titanium monosilicide (Pnma, orthorhombic), random distribution of Ti on the Si sublattice, 3.1 per 100 lattice sites, or 6% of the Si sites by LDA on PBEsol geometries (remark: run without spin, though such a defect may be magnetic) → density of states at the Fermi level 0.54 states/(eV atom)
CNH* → CN* + H* on N/Ti-terminated TiN(100) by rev-vdW-DF2 (remark: this method missed its lab check) → reaction barrier measured from the adsorbed reactant 0.75 eV
the gas-phase dissociative electron attachment e⁻ + iPr → C3H6 + H⁻, parent molecule: isopropyl radical by r2SCAN-D4//ωB97X-D3(BJ) (remark: not checked against measurements) → 0 K thermochemical threshold energy 1.08 eV
Ag-decorated Σ7(321)/[-111] STGB in fcc-Cu, 1.05 solute atoms per nm² by DFT-PBEsol (remark: the same calculation in r2SCAN missed its lab check) → minimum segregation energy over all sites, relative to the most stable bulk Cu site (negative if bound) -0.54 eV
polar orthorhombic (Pca21) Hf0.5Zr0.5O2 with Mg on 6.25% of the cation sites and compensating vacancies on 3.12% of the O sites, stress-free, one quasi-random Hf15Zr15Mg2O62 cell, uniform polarization reversal with oxygen crossing the cation planes, through Pbcm by r2SCAN+rVV10 (remark: this method missed its lab check; real films switch at far lower fields) → homogeneous-switching coercive field from the path's steepest slope, forward 20.2 MV/cm, intrinsic coercive field from max. dE/dP along the path, backward switching 14.2 MV/cm
the aqueous cleavage of the B-F bond of [BF3-F]⁻ by acid hydrolysis with H3O⁺, 3 further explicit waters, etchant at 1 mol/L, direct path with no adduct by LC-ωPBE-D3(BJ)/SMD//B3LYP-D4 (remark: this method missed its lab check) → overall free-energy barrier ΔG‡ (25 °C, largest climb from the reactants or any earlier minimum) 134.4 kJ mol⁻¹, log10 of the pseudo-first-order Eyring rate constant per bond in s⁻¹ at 25 °C and 1 mol/L etchant -10.7
tetragonal (P42/nmc) Hf0.5Zr0.5O2 doped with Y on 6.25% of the cation sites, with compensating vacancies on 1.56% and uncompensated vacancies on 3.12% of the O sites, stress-free, one quasi-random Hf15Zr15Y2O61 cell by r2SCAN+rVV10 (remark: not checked against measurements) → VRH bulk modulus 188 GPa, Hill shear modulus, G_H 64 GPa
adsorbate-free Rh (111) facet, Ta atom (bonded to 5 Cl, and to 3 Rh of the surface) of intact adsorbed TaCl5, coverage 1.01 per nm² by PBEsol ΔSCF on r2SCAN+rVV10 geometries (remark: not checked against measurements; less sure for a transition metal in a compound) → Ta 4f7/2 BE shift from Ta with 5 bonded Cl neighbors in TaCl5 vapor (WF of the adsorbate-free surface added) -3.92 eV